{"compound": "PbPuV2O8", "space_group": "C2/m", "method": "r2SCAN+U", "net magnetic moment μ [Bohr magnetons per atom]": 0.33}
{"compound": "TlZnCrCl6", "space_group": "P312", "method": "r2SCAN+U+rVV10", "net magnetic moment μ [Bohr magnetons per atom]": 0.00}
{"compound": "Tl2Mn3S6", "space_group": "C2/m", "method": "r2SCAN meta-GGA", "net magnetic moment μ [Bohr magnetons per atom]": 1.00}
{"compound": "spinel Co₂SiO₄", "method": "r2SCAN+U", "net magnetic moment μ [Bohr magnetons per atom]": 0.86}
{"compound": "Cs₂PtAs", "space_group": "Amm2", "method": "r2SCAN+rVV10", "net magnetic moment μ [Bohr magnetons per atom]": 0.00}
{"compound": "TiFe3", "space_group": "P4/mmm", "method": "r2SCAN meta-GGA", "net magnetic moment μ [Bohr magnetons per atom]": 1.36}
{"compound": "Pu2AsCl2", "space_group": "P-3m1", "method": "r2SCAN+rVV10", "net magnetic moment μ [Bohr magnetons per atom]": 2.20}
{"compound": "YWFe₁₁", "space_group": "Imm2", "method": "r2SCAN meta-GGA", "net magnetic moment μ [Bohr magnetons per atom]": 1.99}
{"compound": "Ti₂MnCu", "space_group": "P4/mmm", "method": "r2SCAN meta-GGA", "net magnetic moment μ [Bohr magnetons per atom]": 0.00}
{"compound": "Cs₂MoI₆", "space_group": "Fm3̄m", "method": "r2SCAN+U+rVV10", "net magnetic moment μ [Bohr magnetons per atom]": 0.00}
{"compound": "EuPdTeO6", "space_group": "P312", "method": "r2SCAN meta-GGA", "net magnetic moment μ [Bohr magnetons per atom]": 0.78}
{"compound": "In₂CrBr₈", "space_group": "C2/m", "method": "r2SCAN+U+rVV10", "net magnetic moment μ [Bohr magnetons per atom]": 0.00}
{"compound": "Mn₃Pd₂₀P₆", "space_group": "Fm3̄m", "method": "r2SCAN meta-GGA", "net magnetic moment μ [Bohr magnetons per atom]": 0.16}
{"compound": "BiTcO4F", "space_group": "C2/m", "method": "r2SCAN meta-GGA", "net magnetic moment μ [Bohr magnetons per atom]": 0.00}
{"compound": "KNiAsF₆", "space_group": "P3", "method": "r2SCAN+U", "net magnetic moment μ [Bohr magnetons per atom]": 0.22}
{"compound": "CoAu2F8", "space_group": "C2/m", "method": "r2SCAN+U+rVV10", "net magnetic moment μ [Bohr magnetons per atom]": 0.35}
{"compound": "Tl₃NpSb₂Se₆", "space_group": "C2/m", "method": "r2SCAN+rVV10", "net magnetic moment μ [Bohr magnetons per atom]": 0.00}
{"compound": "ZnNiMnF₆", "space_group": "P3̄1c", "method": "r2SCAN+U", "net magnetic moment μ [Bohr magnetons per atom]": 0.33}
{"compound": "rock salt EuSe", "space_group": "Fm3̄m", "method": "r2SCAN+rVV10", "net magnetic moment μ [Bohr magnetons per atom]": 3.50, "lab value": "saturation moment per atom 3.5 μB (rock salt, 0 K, saturation magnetisation)"}
{"compound": "Bi₂CuO₄", "space_group": "I4cm", "method": "r2SCAN+U", "net magnetic moment μ [Bohr magnetons per atom]": 0.00}
{"compound": "U₂PtCu₃Si₄", "space_group": "P4̄m2", "method": "r2SCAN meta-GGA", "net magnetic moment μ [Bohr magnetons per atom]": 0.00}
{"compound": "CuBe₂F₆", "space_group": "C2/c", "method": "r2SCAN+U", "net magnetic moment μ [Bohr magnetons per atom]": 0.00}
{"compound": "Sc6FeIn2", "space_group": "P-62m", "method": "r2SCAN meta-GGA", "net magnetic moment μ [Bohr magnetons per atom]": 0.12}
{"compound": "MnPtI₆", "space_group": "P3̄1m", "method": "r2SCAN+U+rVV10", "net magnetic moment μ [Bohr magnetons per atom]": 0.00}
{"compound": "Hf₅MnRh₄", "space_group": "P4/mmm", "method": "r2SCAN meta-GGA", "net magnetic moment μ [Bohr magnetons per atom]": 0.00}
{"compound": "LiBaPu₂N₄", "space_group": "Cmcm", "method": "r2SCAN meta-GGA", "net magnetic moment μ [Bohr magnetons per atom]": 0.88}
{"compound": "Ac₂MoSbO₈", "space_group": "P1̄", "method": "r2SCAN+U", "net magnetic moment μ [Bohr magnetons per atom]": 0.00}
{"compound": "Nb₃Mn₄Al", "space_group": "P4/mmm", "method": "r2SCAN meta-GGA", "net magnetic moment μ [Bohr magnetons per atom]": 0.00}
{"compound": "Rb₂NaVOF₅", "space_group": "I4mm", "method": "r2SCAN+U", "net magnetic moment μ [Bohr magnetons per atom]": 0.10}
{"compound": "Cu₆MnO₈", "space_group": "Fm3̄m", "method": "r2SCAN+U", "net magnetic moment μ [Bohr magnetons per atom]": 0.15}
{"compound": "Fe₆CoPt₅", "space_group": "Immm", "method": "r2SCAN meta-GGA", "net magnetic moment μ [Bohr magnetons per atom]": 1.88}
{"compound": "GdCuPb", "space_group": "P6₃mc", "method": "r2SCAN meta-GGA", "net magnetic moment μ [Bohr magnetons per atom]": 0.00}